According to HISS, SrRhCoSn$_{2}$ in P4/nmm, tetragonal has a computed band gap of 0.00 eV. According to HSE06, Pt$_{2}$AuZn$_{7}$ in P3m1, trigonal has a computed band gap of 0.00 eV.